{"compound": "Mg2FeCu7In2", "space_group": "Pm", "system": "far pair", "method": "N12", "remark": "doubtful: it includes the strain energy of another functional's geometry", "pair interaction energy (negative = attractive) [eV]": 0.126}